DFT results

AgCd2AlSe4 (No. 121) / r2SCAN+rVV10 / D_calc 5.33 g/cc / energy above the convex hull of competing phases -1 meV per atom / cohesive energy of the solid 3.26 eV atom⁻¹
Pt15ZnSi8 (No. 119) / r2SCAN / D_calc 14.37 g/cc / energy above the convex hull of competing phases 45 meV per atom / cohesive energy of the solid 5.87 eV atom⁻¹ / DOS at EF 0.30 per eV per atom
As4Te3Se3 (No. 8) / optB86b-vdW / D_calc 5.93 g/cc / energy above the convex hull of competing phases 2 meV per atom
Sc2CuSi3 (No. 69) / r2SCAN / D_calc 4.00 g/cc / energy above the convex hull of competing phases 17 meV per atom / cohesive energy of the solid 4.97 eV atom⁻¹ / DOS at EF 0.29 per eV per atom
Ce3YAu8In4 (No. 166) / r2SCAN / D_calc 11.91 g/cc / energy above the convex hull of competing phases 1 meV per atom / cohesive energy of the solid 4.05 eV atom⁻¹ / DOS at EF 0.53 per eV per atom
CaCu2S2 (P-3m1) / r2SCAN / D_calc 4.49 g/cc / energy above the convex hull of competing phases 17 meV per atom / cohesive energy of the solid 4.26 eV atom⁻¹
Mn11Si8 (No. 62) / r2SCAN / D_calc 5.80 g/cc / energy above the convex hull of competing phases 26 meV per atom / cohesive energy of the solid 4.17 eV atom⁻¹ / DOS at EF 0.40 per eV per atom
TbTaO4 (No. 13), no spin / r2SCAN+rVV10 / D_calc 9.12 g/cc
Sr16LuSc15O40 (No. 8) / r2SCAN / D_calc 4.59 g/cc / energy above the convex hull of competing phases 75 meV per atom / cohesive energy of the solid 6.29 eV atom⁻¹
Cu2Ni3Se8 (No. 12) / r2SCAN+rVV10 / D_calc 6.57 g/cc / energy above the convex hull of competing phases 43 meV per atom / cohesive energy of the solid 3.69 eV atom⁻¹ / DOS at EF 0.40 per eV per atom
Mn(BF4)F (No. 15) / r2SCAN+U / D_calc 2.91 g/cc / energy above the convex hull of competing phases 15 meV per atom
layered LiRhO2 / r2SCAN+rVV10 / D_calc 6.35 g/cc / energy above the convex hull of competing phases -15 meV per atom / cohesive energy of the solid 4.74 eV atom⁻¹
As3TeSe2 (No. 164) / rev-vdW-DF2 / D_calc 5.82 g/cc / energy above the convex hull of competing phases 9 meV per atom / DOS at EF 0.04 per eV per atom
Na2Re3Se6 (No. 15) / r2SCAN+rVV10 / D_calc 7.30 g/cc / energy above the convex hull of competing phases -51 meV per atom / cohesive energy of the solid 4.57 eV atom⁻¹
Na2Mn2Si2O7 (P21/c) / r2SCAN+U / D_calc 3.23 g/cc / energy above the convex hull of competing phases 3 meV per atom
LiHg12 (Im-3) / r2SCAN+rVV10 / D_calc 12.89 g/cc / cohesive energy of the solid 0.88 eV atom⁻¹ / DOS at EF 0.24 per eV per atom